Simulation summary

Zn(C2H5)2F adsorbed on Mo(110) was studied in RPBE//rev-vdW-DF2 (remark: the same calculation in rev-vdW-DF2 missed its lab check; a bond is so stretched that an adsorbate may be little more than its pieces; some starts fell apart, so it may be short-lived), where its formation energy ΔE$_f$ with respect to solid zinc and gaseous CH$_4$, HF and H$_2$ equals 2.78 eV.

CN* on Rh(211) was studied in rev-vdW-DF2 (remark: this method missed its lab check), where its formation energy E$_f$ with respect to gaseous CH$_4$, NH$_3$ and H$_2$ equals 1.18 eV.

nitrogen substituting for oxygen in amorphous InGaZnO$_4$ with a low density of 4.75 g/cm³ (O site originally coordinated by two Ga (1.84, 2.02 Å), In (2.25 Å) and Zn (2.35 Å), E$_F$ at the CBM, referenced to ½N$_2$ and ½O$_2$) was studied in HSE06 (relaxed in HSE06) (remark: a learned potential made the glass; not checked against measurements, and a related check on crystals missed; one site in one model), where its defect formation energy, q = +1 equals 5.57 eV, its defect formation energy, q = 0 equals 4.69 eV and its defect formation energy, q = -1 equals 3.68 eV.

Ru(acac)2(CO) adsorbed on Ru(10-11) (acac: acetylacetonate) was studied in r2SCAN+rVV10//rev-vdW-DF2 (remark: the same calculation in rev-vdW-DF2 missed its lab check; some starts fell apart, so it may be short-lived), where its formation energy ΔE$_f$ with respect to solid ruthenium and gaseous CH$_4$, H$_2$O and H$_2$ equals 9.06 eV.

SiBrN(CH$_3$)$_2$ adsorbate on the silicon-terminated (112) face of tetragonal-phase MoSi$_2$ was studied in optB88-vdW//rev-vdW-DF2 (remark: the same calculation in rev-vdW-DF2 missed its lab check), where its formation energy relative to CH$_4$(g), NH$_3$(g), SiH$_4$(g), HBr(g) and H$_2$(g) equals -0.59 eV.